Computed values

- ordered Rh₃As₀.₅P₁.₅ (Fmm2, no. 42): SCAN density of states within about 0.4 eV of the Fermi energy 0.518 states/eV per atom
- Rb2AgZrOF5 (I4mm): LDA V/N 16.8 A^3/atom
- HgGaAlS₃Se (P1, no. 1): r²SCAN ε(0) 11.0
- ScHf₂N (Cmmm, no. 65): GGA-PBEsol (remark: without LO-TO splitting) highest optical phonon frequency at Γ 608 1/cm
- B₂NP (P-4m2, no. 115), under biaxial strain of +0.8% in the (001) plane: GGA-PBEsol (remark: doubtful: the gap is so narrow that the bands may be inverted) hole effective mass (harmonic mean over directions) 0.255 mₑ
- Fr4ZnAs2 (R-3m): GGA-PBEsol bulk modulus 13 GPa
- HfTi₂Fe (Immm, no. 71): r²SCAN lowest optical-branch frequency at the BZ center (negative for an imaginary mode) 98.96 1/cm
- Al₂S₂Se (Cc, no. 9): PET-OMat-S (machine-learned potential) Hill-averaged shear modulus G_H 19.96 GPa, Young's modulus E in the Hill approximation 48.09 GPa, Poisson's ratio (Hill) 0.205, polycrystalline longitudinal sound velocity 4.439 km/s, polycrystalline shear wave velocity 2.705 km/s, Debye temperature Θ_D from the average sound velocity 308.4 K
- LiAlO₂ (lithium aluminum oxide) (P3m1, no. 156): GGA-PBEsol (remark: without LO-TO splitting) highest optical phonon frequency at Γ 712 1/cm
- Bi2Se2IBr (Pm): LDA computed energy gap 1.07 eV
- GeSn8C (R3m): MACE-MPA-0 (machine-learned potential) lowest optical-branch frequency at the BZ center (negative for an imaginary mode) 18.73 1/cm
- HfNb2N (P4/nmm): GGA-PBEsol C44 51.14 GPa, Poisson's ratio (Hill) 0.360, polycrystalline longitudinal sound velocity 5.277 km/s, polycrystalline shear wave velocity 2.466 km/s, Debye temperature Θ_D from the average sound velocity 337.2 K
- In6Te3Se2S (P1): HSE06+D3(BJ) (remark: doubtful: it relaxed to a cell whose proportions differ from the given one's by over 8%) V/N 27.2 A^3/atom
- RuRh (P-6m2): GGA-PBEsol V/N 13.4 A^3/atom
- MgZrTeO₆ (P312, no. 149), under biaxial strain of +2% in the (11-20) plane: r²SCAN (remark: without LO-TO splitting) highest optical phonon frequency at Γ 668 1/cm
- La₃Bi₆SbAs₂ (C2/m, no. 12): GGA-PBEsol average bond length from Sb to its 12 closest atoms 3.432 Å, average bond length from As to its 12 closest atoms 3.402 Å
- ZnIn₂SnP₄ (I-42m, no. 121): PBEsol+D3(BJ) hole effective mass (harmonic mean over directions) 0.146 mₑ
- BaSi₂ (barium disilicide) (P6/mmm, no. 191), -3% (11-20) biaxial strain, out-of-plane dimension fixed: MS-B86bl (remark: doubtful) E_strained − E_unstrained 19.38 meV per atom
- LiZrIrSn (F-43m, no. 216): GGA-PBEsol C44 105.1 GPa, Poisson's ratio (Hill) 0.280, polycrystalline longitudinal sound velocity 4.998 km/s, polycrystalline shear wave velocity 2.764 km/s, Debye temperature Θ_D from the average sound velocity 360.2 K
- AuNi₃ (Pm-3m, no. 221): AM05 lowest optical-branch frequency at the BZ center (negative for an imaginary mode) 145.5 1/cm
- Zn₂SiO₄ (zinc silicate) (I-42m, no. 121): TM hole effective mass (harmonic mean over directions) 1.711 mₑ
- PbBeSnTe3 (Imm2): GGA-PBEsol V/N 27.6 A^3/atom
- VZrPtS6 (P3m1), on the lattice of HfZrPtS6: HSEsol computed energy gap 0.00 eV
- CaPdF₆ (Fm-3m, no. 225), +3% (111) biaxial strain, out-of-plane dimension fixed: HSE computed energy gap 4.21 eV